Within rev-vdW-DF2, Pb2 S1 Se1 [P4/mmm] is found to have a calculated density of 7.802 g/cc, a mean NN distance of 3.034 angstrom, a cell parameter a of 4.293 angstrom, a lattice parameter c of 6.067 angstrom and a minimum nearest-neighbour distance for Pb of 3.034 angstrom.

Within DFT-PBEsol, Al3 As2 Sb1 [P3m1] is found to have a calculated density of 3.906 g/cc, a mean NN distance of 2.493 angstrom, a cell parameter a of 4.131 angstrom, a lattice parameter c of 10.14 angstrom and a mean bond length between the As site and its 4 nearest neighbours of 2.494 angstrom.

Nb1 Si6 Ta2 [C222] was studied in DFT-PBE, where its calculated density equals 7.840 g/cc, its mean NN distance equals 2.583 angstrom, its cell parameter a equals 4.806 angstrom, its length of lattice vector b equals 8.327 angstrom, its lattice parameter c equals 6.598 angstrom and its mean bond length between the Ta site and its 10 nearest neighbours equals 2.714 angstrom.

Ge2 Si1 Sn1 [P3m1] (P3m1 chemical order, 100% hetero-pairs) was studied in DFT-PBEsol, where its calculated density equals 4.901 g/cc and its mean NN distance equals 2.465 angstrom.

rutile niobium dioxide [P42/mnm] (6 GPa) was studied in DFT-r2SCAN, where its calculated density equals 6.007 g/cc, its mean NN distance equals 1.988 angstrom and its minimum nearest-neighbour distance for Nb equals 1.988 angstrom. In experiments on NbO2 (rutile type, P42/mnm) at ambient pressure, the density is 5.9 g/cm³.

Within DFT-PBE, Al1 Ga2 In3 P6 [Cm] is found to have a calculated density of 4.096 g/cc, a mean NN distance of 2.433 angstrom, a cell parameter a of 15.02 angstrom, a length of lattice vector b of 4.039 angstrom, a lattice parameter c of 9.674 angstrom and a ∠(a, c) of the conventional cell of 105.8 degrees.

Within DFT-r2SCAN, Au2 Se4 Si1 Zn1 [I-4] is found to have a calculated density of 7.022 g/cc, a mean NN distance of 2.401 angstrom, a cell parameter a of 5.871 angstrom, a lattice parameter c of 11.02 angstrom and a mean bond length between the Au site and its 4 nearest neighbours of 2.612 angstrom.

Within DFT-PBEsol, Bi1 Se4 V1 [P21/m] (initial structure: P21) is found to have a calculated density of 5.239 g/cc, a mean NN distance of 2.354 angstrom, a cell parameter a of 6.204 angstrom, a lattice parameter c of 6.569 angstrom, a ∠(a, c) of the conventional cell of 115.2 degrees and a minimum nearest-neighbour distance for Bi of 2.771 angstrom.

Within DFT-PBEsol, carbon [Fd-3m] is found to have a calculated density of 3.557 g/cc, a mean NN distance of 1.539 angstrom, a cell parameter a of 3.553 angstrom and a mean bond length between the C site and its 4 nearest neighbours of 1.539 angstrom. Experiment gives it a density of 3.515 g/cm³ (diamond, 293 K) and a = 3.56 Å (diamond, 298 K).

Within PBE+D3(BJ), Nb1 Re1 S4 [P-6m2] is found to have a calculated density of 6.354 g/cc, a mean NN distance of 2.425 angstrom, a cell parameter a of 3.256 angstrom, a lattice parameter c of 11.60 angstrom and a mean bond length between the Nb site and its 6 nearest neighbours of 2.455 angstrom.

Within DFT-PBEsol, La1 O6 Sc1 Ti2 [Cm] is found to have a calculated density of 5.201 g/cc, a mean NN distance of 2.012 angstrom, a cell parameter a of 5.624 angstrom, a length of lattice vector b of 5.459 angstrom, a lattice parameter c of 7.818 angstrom and a ∠(a, c) of the conventional cell of 92.19 degrees.

Within DFT-r2SCAN, KTO [Cmcm] is found to have a calculated density of 4.443 g/cc, a mean NN distance of 2.028 angstrom, a cell parameter a of 7.726 angstrom, a length of lattice vector b of 8.992 angstrom, a lattice parameter c of 5.768 angstrom and a minimum nearest-neighbour distance for Ta of 1.784 angstrom. As measured, KTaO3 (cubic, Pm-3m) has a density of 7.015 g/cm³ (single crystal).